Simulation summary

* Ni2Ge (space group No. 194), substitutional Mn on the Ge site, 1 in 12: r2SCAN density of states within about 0.4 eV of the Fermi level 0.553 states/eV per atom, spin polarisation near the Fermi level -4.86 %, net spin moment of the cell 5.666 μB, largest spin moment on one atom 3.859 μB
* La3YBi2Sb2 (space group No. 65): MVS density of states within about 0.4 eV of the Fermi level 0.084 states/eV per atom
* CaMg4Rh (space group No. 51), neutral Ca vacancy defect, 48-atom cell: HSE06 density of states within about 0.4 eV of the Fermi level 0.442 states/eV per atom
* Pt4Cu2Al9 (space group No. 156): r2SCAN density of states within about 0.4 eV of the Fermi level 0.185 states/eV per atom